Simulation summary

With the bands' velocities (r²SCAN, with PBEsol's spin-orbit correction), we obtain for As2 La3 Te1 (No. 12) (spin-orbit: if heavy) a ħω_p (r2SCAN, incl. any SOC correction) of 3.41 eV.
With the bands' velocities (r²SCAN, with PBEsol's spin-orbit correction), we obtain for C1 Re2 (No. 194) a ħω_p (r2SCAN, incl. any SOC correction) of 6.04 eV.
Calculations on YHfPt6 (P4/mmm) with the bands' velocities (r²SCAN, with PBEsol's spin-orbit correction) yield a ħω_p (r2SCAN, incl. any SOC correction) of 3.48 eV.
With the bands' velocities (r²SCAN, with PBEsol's spin-orbit correction), we obtain for PbLa4Te3 (I4/mmm) a ħω_p (r2SCAN, incl. any SOC correction) of 3.32 eV.
Calculations on B3 Os7 (No. 186) with the bands' velocities (r²SCAN, with PBEsol's spin-orbit correction) yield a ħω_p (r2SCAN, incl. any SOC correction) of 2.68 eV.
Calculations on Ta3Re (Fm-3m) with the bands' velocities (r²SCAN, with PBEsol's spin-orbit correction) yield a ħω_p (r2SCAN, incl. any SOC correction) of 7.33 eV.
With the bands' velocities (r²SCAN, with PBEsol's spin-orbit correction), we obtain for C1 Hf1 Ti2 (No. 65) a ħω_p (r2SCAN, incl. any SOC correction) of 3.78 eV.
Calculations on Hg1 Sb2 (No. 164) with the bands' velocities (r²SCAN, with PBEsol's spin-orbit correction) yield a ħω_p (r2SCAN, incl. any SOC correction) of 4.80 eV.
Calculations on As1 Te2 Ti2 (No. 166) with the bands' velocities (r²SCAN, with PBEsol's spin-orbit correction) yield a ħω_p (r2SCAN, incl. any SOC correction) of 2.96 eV.
With the bands' velocities (r²SCAN, with PBEsol's spin-orbit correction), we obtain for HfSiTe (hafnium silicon telluride) (No. 129) a ħω_p (r2SCAN, incl. any SOC correction) of 3.47 eV.
Calculations on SrPtCd (Pnma) with the bands' velocities (r²SCAN, with PBEsol's spin-orbit correction) yield a ħω_p (r2SCAN, incl. any SOC correction) of 3.71 eV.
Calculations on TlSc4N3 (P63/mmc) with the bands' velocities (r²SCAN, with PBEsol's spin-orbit correction) yield a ħω_p (r2SCAN, incl. any SOC correction) of 3.69 eV.